crystal  symmetry  system  functional  remark  result  observed
SnSi$_9$  I$\bar{4}$  -  PET-OMat-S (machine-learned potential)  -  C$_{44}$ 65.13 GPa; ν$_H$ 0.225; empirically predicted hardness H$_V$ 8.119 GPa; speed of sound (longitudinal, polycrystalline) 7.289 km s⁻¹; transverse sound velocity v$_t$ of the polycrystalline aggregate 4.342 km s⁻¹; Θ$_D$ (elastic) 513.6 K  -
YFe$_2$  Fd$\bar{3}$m  -  PBEsol  -  magnetic moment per atom 0.96 μB per atom  saturation moment per atom 0.967 μB (cubic, magnetization)
GeSi5N8  Pm  -0.5% biaxial strain in the (010) plane  PET-OMat-S (machine-learned potential)  -  cell volume per atom 10.9 Å3/atom  -
Fe  Fm-3m  -  PBE  -  density of states N(E) averaged over approximately E$_F$ ± 0.2 eV 1.551 states/eV per atom; mean Fermi velocity ⟨v$_F$⟩ 3.876 10⁵ m/s  -
HfTi$_3$O$_8$  Immm  +2% uniaxial strain along [010]  PBE  -  calculated min. direct gap 2.077 eV  -
Y$_2$Ag$_2$MgSn  P3m1  -  r2SCAN  -  density of states N(E) averaged over approximately E$_F$ ± 0.2 eV 0.806 states/eV per atom  -
Pb$_2$ZrSnO$_6$  Pmm2  -0.75% uniaxial strain along [100]  mBJ  -  m$_e$* 0.39 m_0  -
Ga$_2$AlAs$_2$Sb  I$\bar{4}$m2  -0.5% biaxial strain in the (001) plane  PBEsol  -  cell volume per atom 24.5 Å3/atom  -
Al$_2$CS  R3m  +1% uniaxial strain along [1-100]  PBEsol  without LO-TO splitting  highest Γ-point phonon frequency 729 1/cm  -
C  R-3  -  PET-OMat-S (machine-learned potential)  -  K$_0$ 352 GPa  C (diamond, Fd-3m): bulk modulus 420 GPa (single crystal)
Y$_3$InN$_4$  I4/mmm  -  PBEsol  -  orientationally averaged effective hole mass (harmonic average) 0.322 m_0  -
Ru11Rh  Pmm2  -  SevenNet-l3i5 (machine-learned potential)  -  K$_0$ 301 GPa  -